wurtzite GaN (P63mc), In on Ga's site next to Zn on Ga's site, charge 0, spin 1/2, about Cs symmetry, nucleus: Ga with 4 N at 1.93 to 1.96 Å, 1.95 Å from the atom with the most spin, mean of 2 alike by r²SCAN on HSE06 geometries → quadrupole coupling eQVzz/h of ⁶⁹Ga 9.75 MHz, net spin on the atom (in its Voronoi cell) -0.003 electrons